We ran r²SCAN on the (201) surface plane of HfZrO$_4$ [P$\bar{4}$m2, tetragonal] and found that its γ$_{surf}$ is 1.43 J m⁻².
We ran r2SCAN+rVV10 on Ti$_4$CO$_2$ [R$\bar{3}$m, rhombohedral] and found that its crystallographic density D$_x$ is 5.15 g/cm3, its energy relative to competing phases is 27 meV per atom, its cohesion energy is 6.73 eV/atom and its Fermi-level density of states is 0.41 per eV per atom.
When PdIn$_2$SiSe$_6$ [P$\bar{1}$, triclinic] is calculated with r2SCAN+rVV10, the magnetic moment is 0.00 Bohr magnetons per atom.
When IrMoO$_5$ [C2/c, monoclinic] is calculated with r2SCAN+rVV10 (remark: the magnetic order is undecided), the magnetic moment is 0.03 Bohr magnetons per atom.
When HfTaMoFe$_6$ [I4$_1$md, tetragonal] is calculated with r²SCAN, the calculated bandgap energy is 0.00 eV.
When NiMn$_2$O$_6$ [P$\bar{3}$1m, trigonal] is calculated with r2SCAN+U+rVV10, the crystallographic density D$_x$ is 4.77 g/cm3 and the energy relative to competing phases is 148 meV per atom.
When Zr$_2$Mn$_3$Ga [P6$_3$/mmc, hexagonal] is calculated with PBEsol, the magnetic moment is 0.00 Bohr magnetons per atom.
We ran r2SCAN+rVV10 on ZnPdGa2Te5 [P3m1] and found that its magnetic moment is 0.00 Bohr magnetons per atom.
When Hf$_2$VO$_6$ [P4$_2$/mnm, tetragonal] is calculated with r2SCAN+U, the bulk modulus K is 236 GPa.
When Zr$_7$B$_8$N$_3$ [P$\bar{3}$m1, trigonal] (substrate: GaN(0001)) is calculated with r²SCAN, the strain ε at the optimal simple lattice match with GaN(0001) is 0.1 %, the ε$_{misfit}$ on GaN(0001) (best match with symmetry retained) is 0.1 %, the misfit strain ε on the GaN(0001) substrate (optimal simple match with symmetry preserved) is 0.1 % and the smallest commensurate supercell area on GaN(0001) with strain ≤ 2% is 9 Å².
We ran r²SCAN on TiCrB$_4$ [P6/mmm, hexagonal] and found that its bulk modulus K is 247 GPa.
When Ni2SnO5 [P2/c] is calculated with r2SCAN+U+rVV10, the crystallographic density D$_x$ is 6.33 g/cm3.
When GeMoO4 [P21/c] is calculated with r²SCAN, the largest atomic magnetic moment is 0.40 Bohr magnetons, the saturation magnetization is 0.00 T and the magnetic energy difference ΔE = E$_{other}$ − E$_{FM}$ (lowest-energy other order) is -17 meV per magnetic atom.
We ran HSE06 on Na2NiCoO4 [C2/c] and found that its calculated direct gap E$_g$^dir is 2.31 eV.
When BaSrGe [Pnma] is calculated with r²SCAN, the crystallographic density D$_x$ is 4.52 g/cm3, the energy relative to competing phases is -15 meV per atom and the cohesion energy is 3.23 eV/atom.
When PmS$_2$ [P2$_1$/c, monoclinic] is calculated with r²SCAN (remark: 4f moments left out), the magnetic moment is 0.00 Bohr magnetons per atom.